[DFT-r2SCAN] ZrRh2Pt (001) surface (P4/mmm, #123), top layer a half-occupied layer of Rh, then ZrPt: outward relaxation of surface Rh atoms relative to the slab center = -0.23 Å
[DFT-HSE06] LaVO4 (P21/c), V vacancy: trap level Et − Ev (-1/-2) = 3.04 eV, trap depth Ec − Et (-1/-2) = 2.11 eV, trap level Et − Ev (-2/-3) = 3.15 eV, trap depth Ec − Et (-2/-3) = 2.00 eV, trap level Et − Ev (-3/-5) = 3.56 eV, trap depth Ec − Et (-3/-5) = 1.59 eV